Simulation summary

At the HSE06 level, a complex of an Ag-on-Zn substitution and a S-on-O substitution (AgZn–SO) in B4 OZn (charge 0, spin 1/2, about C3v symmetry, nucleus: Ag with 3 O at 2.19 to 2.21 Å and 1 S at 2.32 Å, part of the defect and with the most spin) (remark: transition-metal guests' couplings missed their lab check; the orbital term is left out, and may be large) shows an isotropic hyperfine coupling constant of ¹⁰⁷Ag of 89.0 MHz and an axial component b of the ¹⁰⁷Ag hyperfine tensor (A_∥ = A_iso + 2b) of -29.2 MHz.